## Ge on Ga's site near the interface of amorphous Al2O3 on amorphous InGa3Zn2O8, 0.6 Å into the amorphous InGa3Zn2O8 from interface 1, at a site bonded to 4 O
TASK results
remark: one site in one model; shallow levels aren't counted
q for E_VBM ≤ EF ≤ E_CBM in a-InGa₃Zn₂O₈: 1 e

## near-interface Hf_Ga in an a-HfO₂/a-InGa₃Zn₂O₈ stack, 2.8 Å into the amorphous InGa3Zn2O8 from interface 1, at a site bonded to 4 O
HISS results
remark: one site in one model; shallow levels aren't counted; includes a wider rearrangement of the stack
q for E_VBM ≤ EF ≤ E_CBM in a-InGa₃Zn₂O₈: 1 e